Calculated properties

At the ωB97M-V//ωB97X-D3(BJ) level, the gas-phase ligand exchange IrH3F3 + AlH3 → IrH4F2 + AlH2F shows a Eckart tunneling factor at the highest transition state (100 °C) of 1, a Eckart tunneling factor at the highest transition state (200 °C) of 1, a Eckart tunneling factor at the highest transition state (300 °C) of 1 and a Eckart tunneling factor at the highest transition state (400 °C) of 1.

At the ωB97M-V//ωB97X-D3(BJ) level, the gas-phase addition MoO2(C5H7O2)2 + CH3OH → MoO(CH3O)(C5H7O2)2(OH) (acac: acetylacetonate) shows a Eckart tunneling factor at the highest transition state (100 °C) of 3.8, a Eckart tunneling factor at the highest transition state (200 °C) of 2.1, a Eckart tunneling factor at the highest transition state (300 °C) of 1.7 and a Eckart tunneling factor at the highest transition state (400 °C) of 1.4.

At the ωB97M-V//ωB97X-D3(BJ) level, the gas-phase protolysis B(CH3)2(OCH3) + CH3OH → B(CH3)(OCH3)2 + CH4 shows a Eckart tunneling factor at the highest transition state (100 °C) of 5, a Eckart tunneling factor at the highest transition state (200 °C) of 2.4, a Eckart tunneling factor at the highest transition state (300 °C) of 1.8 and a Eckart tunneling factor at the highest transition state (400 °C) of 1.5.

According to ωB97M-V//ωB97X-D3(BJ), the exchange reaction SnH3Cl(g) + SiH4(g) → SnH4(g) + SiH3Cl(g) has a Eckart tunneling factor at the highest transition state (100 °C) of 1.1, a Eckart tunneling factor at the highest transition state (200 °C) of 1, a Eckart tunneling factor at the highest transition state (300 °C) of 1 and a Eckart tunneling factor at the highest transition state (400 °C) of 1.

At the ωB97M-V//ωB97X-D3(BJ) level, the gas-phase reaction CoCp(CO) + Si(OH)3(Si(OH)3) → Co(Si(OH)3)2Cp(CO) (second reactant: a molecular model of an oxygen vacancy, which is an Si-Si bond; surface modeled: silica) (remark: another of the model's groups binds in the highest saddle, which may lie too low; spin-contaminated) shows a Eckart tunneling factor at the highest transition state (100 °C, singlet path) of 1, a Eckart tunneling factor at the highest transition state (200 °C, singlet path) of 1, a Eckart tunneling factor at the highest transition state (300 °C, singlet path) of 1 and a Eckart tunneling factor at the highest transition state (400 °C, singlet path) of 1.

At the ωB97M-V//ωB97X-D3(BJ) level, GeH4 + Si2Cl6 → GeH3SiCl3 + SiHCl3 (silylation, gas phase) shows a Eckart tunneling factor at the highest transition state (100 °C) of 1.1, a Eckart tunneling factor at the highest transition state (200 °C) of 1, a Eckart tunneling factor at the highest transition state (300 °C) of 1 and a Eckart tunneling factor at the highest transition state (400 °C) of 1.

According to ωB97M-V//ωB97X-D3(BJ), the gas-phase protolysis MoF5I + HI → MoF4I2 + HF has a Eckart tunneling factor at the highest transition state (100 °C) of 1.5, a Eckart tunneling factor at the highest transition state (200 °C) of 1.3, a Eckart tunneling factor at the highest transition state (300 °C) of 1.2 and a Eckart tunneling factor at the highest transition state (400 °C) of 1.1.

According to ωB97M-V//ωB97X-D3(BJ), the gas-phase oxidative addition Ru(CO)4 + H2S → RuH(SH)(CO)4 has a Eckart tunneling factor at the highest transition state (100 °C) of 1, a Eckart tunneling factor at the highest transition state (200 °C) of 1, a Eckart tunneling factor at the highest transition state (300 °C) of 1 and a Eckart tunneling factor at the highest transition state (400 °C) of 1.